DFT results

compound; system; functional; remark; net Mo growth per cycle (400 °C) [atoms/nm²]
thermal ALD of Mo on Mo(110) from MoCl5, then AlH3(N(CH3)3); doses: 10 Pa for 2 s then 100 Pa for 10 s, with 5 s purges; a mean-field microkinetic model on r2SCAN+rVV10//rev-vdW-DF2 (worse than guessing on published processes); "this model missed its lab check; some by-products' volatility is assumed; saturation is unsure, as dense layers rebuild the surface; the cycles deposit an excess of the co-reactant's metal, off the film's composition, with solid C favoured; the co-reactant alone keeps depositing its own metal"; 19